Calculated properties

## Y2Sc3AlN6 (space group C2/m, No. 12)
DFT (PBE) results
lattice constant a: 5.673 angstrom
cell parameter along the b axis: 9.706 angstrom
lattice constant c: 5.647 angstrom
ρ: 4.830 g/cm^3
mean nearest-neighbor separation: 2.220 angstrom
lattice angle β of the conventional cell: 110.4 deg

## ordered In0.25Ga0.75P (space group R3m, No. 160), substitutional Sb on the P site (Sb(P)) (site 2 of 4), 1 out of 16
DFT (PBE) results
lattice constant a: 4.005 angstrom
lattice constant c: 39.30 angstrom
average distance from the impurity site to the 4 nearest atoms: 2.589 angstrom
change in average atomic volume: 2.433 %

## GeBiSbSe4 (space group R3m, No. 160), substitutional Pb on the Bi site (Pb(Bi)), 1 out of 4
rev-vdW-DF2 results
lattice constant a: 4.049 angstrom
lattice constant c: 38.99 angstrom
average distance from the impurity site to the 6 nearest atoms: 3.007 angstrom
change in average atomic volume: -0.824 %

## ordered Ga0.6Al0.4Sb (space group Cm, No. 8), substitutional Pb on the Ga site (Pb(Ga)) (site 2 of 3), 1 out of 9
DFT (PBEsol) results
lattice constant a: 7.594 angstrom
cell parameter along the b axis: 4.381 angstrom
lattice constant c: 17.99 angstrom
average distance from the impurity site to the 4 nearest atoms: 2.925 angstrom
change in average atomic volume: 2.719 %